First-principles data

At the r2SCAN meta-GGA level, LaPt$_2$GeSi (P4/nmm) shows a shortest Pt–Si distance of 2.41 Å, a shortest Pt–Ge distance of 2.55 Å and a shortest La–Ge distance of 3.28 Å.

According to r2SCAN meta-GGA, Sc4Ir2PtZn (R-3m) has a shortest Sc–Ir distance of 2.80 Å, a shortest Sc–Pt distance of 2.81 Å and a shortest Sc–Zn distance of 2.82 Å.

According to r2SCAN meta-GGA, ScAuGe (P$\bar{6}$2m) has a shortest Au–Ge distance of 2.57 Å and a shortest Sc–Ge distance of 2.84 Å.

According to r2SCAN meta-GGA, CaLaIrCu (Amm2) has a shortest Ir–Cu distance of 2.56 Å, a shortest Ca–Cu distance of 2.86 Å and a shortest La–Ir distance of 2.86 Å.

According to r2SCAN meta-GGA, SrAu$_3$Ga$_3$ (Pmmn) has a shortest Au–Ga distance of 2.55 Å and a shortest Sr–Au distance of 3.27 Å.

According to r2SCAN meta-GGA, Y$_5$Zr (Amm2) has a distance between nearest yttrium atoms of 3.46 Å and a shortest Y–Zr distance of 3.47 Å.

According to r²SCAN+U+rVV10, Rb$_2$NaMnBr$_6$ (Fm$\bar{3}$m) has a shortest Mn–Br distance of 2.56 Å, a shortest Na–Br distance of 2.80 Å and a shortest Rb–Br distance of 3.80 Å.

At the r2SCAN meta-GGA level, Sr2Fe(CN)2 (Ibam) shows a shortest C–N distance of 1.31 Å, a shortest Fe–C distance of 1.90 Å and a shortest Sr–N distance of 2.57 Å.

At the r2SCAN meta-GGA level, Ta2FeRuAs2 (Pm, monoclinic) shows a shortest Ta–Fe distance of 2.42 Å, a shortest Fe–As distance of 2.43 Å and a shortest Ta–Ru distance of 2.53 Å.

According to r²SCAN+rVV10, Bi$_2$Sn$_3$S$_8$ (C2/m) has a shortest Sn–S distance of 2.49 Å and a shortest Bi–S distance of 2.66 Å.

At the r²SCAN+rVV10 level, Y$_4$CAs (C2/c) shows a shortest Y–C distance of 2.47 Å and a shortest Y–As distance of 2.78 Å.

At the r2SCAN meta-GGA level, CaLaMg$_{17}$ (R3m) shows a distance between nearest magnesium atoms of 2.97 Å, a shortest La–Mg distance of 3.59 Å and a shortest Ca–Mg distance of 3.62 Å.

At the r2SCAN meta-GGA level, KZn2AcF8 (I-4, tetragonal) shows a shortest Zn–F distance of 1.91 Å, a shortest Ac–F distance of 2.50 Å and a shortest K–F distance of 2.66 Å.

According to r²SCAN+rVV10, Zr$_2$As$_5$ (Cmcm) has a distance between nearest arsenic atoms of 2.62 Å and a shortest Zr–As distance of 2.78 Å.

At the r²SCAN+rVV10 level, Ba$_3$Sn$_2$As$_4$ (P2$_1$/c) shows a shortest Sn–As distance of 2.59 Å and a shortest Ba–As distance of 3.25 Å.

According to r2SCAN meta-GGA, La$_2$Co$_4$GeSi$_3$ (P4mm) has a shortest Co–Si distance of 2.28 Å, a shortest Co–Ge distance of 2.35 Å, a shortest La–Ge distance of 3.18 Å and a shortest La–Si distance of 3.19 Å.

At the r2SCAN meta-GGA level, ScZrCu$_2$ (Cmcm) shows a distance between nearest copper atoms of 2.67 Å, a shortest Sc–Cu distance of 2.68 Å and a shortest Zr–Cu distance of 2.77 Å.

At the r2SCAN meta-GGA level, CaCu (Pnma) shows a distance between nearest copper atoms of 2.44 Å and a shortest Ca–Cu distance of 2.99 Å.

According to r2SCAN meta-GGA, BaZr$_5$N$_7$ (Cmcm) has a shortest Zr–N distance of 2.03 Å and a shortest Ba–N distance of 2.66 Å.

According to r²SCAN+U, Mg$_6$ZnCoO$_8$ (P4/mmm) has a shortest Mg–O distance of 2.09 Å, a shortest Co–O distance of 2.11 Å and a shortest Zn–O distance of 2.11 Å.

According to r2SCAN meta-GGA, Cu2LaNdO2S2 (P4mm) has a shortest Nd–O distance of 2.33 Å, a shortest La–O distance of 2.35 Å and a shortest Cu–S distance of 2.40 Å.

At the r²SCAN+rVV10 level, C2H6PONSCl2 (P-1) shows a shortest C–H distance of 1.09 Å, a shortest O–S distance of 1.45 Å, a shortest N–S distance of 1.55 Å, a shortest P–N distance of 1.62 Å and a shortest P–Cl distance of 2.14 Å.

At the r²SCAN+U level, KNaCuP$_2$O$_7$ (P2$_1$/c) shows a shortest P–O distance of 1.49 Å, a shortest Cu–O distance of 1.94 Å, a shortest Na–O distance of 2.27 Å and a shortest K–O distance of 2.70 Å.

At the r²SCAN+rVV10 level, CsRb$_2$TeF (P4/mmm) shows a shortest Rb–F distance of 2.78 Å, a shortest Cs–F distance of 2.83 Å and a shortest Cs–Te distance of 3.92 Å.

According to r²SCAN+rVV10, Cd$_3$Mn$_2$Te$_5$ (I$\bar{4}$m2) has a shortest Mn–Te distance of 2.72 Å and a shortest Cd–Te distance of 2.81 Å.

According to r2SCAN meta-GGA, LaPtGe$_3$ (I4mm) has a shortest Pt–Ge distance of 2.47 Å and a shortest La–Ge distance of 3.27 Å.

At the r²SCAN+rVV10 level, In$_3$Te$_4$ (C2/m) shows a shortest In–Te distance of 2.91 Å.

According to r²SCAN+rVV10, Sr$_5$Sn$_2$P$_6$ (Pbam) has a shortest Sn–P distance of 2.49 Å and a shortest Sr–P distance of 3.03 Å.

According to r2SCAN meta-GGA, VAlGe (P4/nmm) has a shortest Al–Ge distance of 2.52 Å and a shortest V–Ge distance of 2.61 Å.

At the r2SCAN meta-GGA level, Hf$_2$PdZn$_3$ (Fmmm) shows a distance between nearest zinc atoms of 2.48 Å, a shortest Pd–Zn distance of 2.56 Å, a shortest Hf–Zn distance of 2.92 Å and a shortest Hf–Pd distance of 2.93 Å.

At the r2SCAN meta-GGA level, Yb$_3$Co$_2$H$_{12}$ (P$\bar{3}$m1) shows a shortest Co–H distance of 1.54 Å and a shortest Yb–H distance of 2.29 Å.

According to r²SCAN+rVV10, Np$_3$Te$_4$ (I$\bar{4}$3d) has a shortest Np–Te distance of 3.18 Å.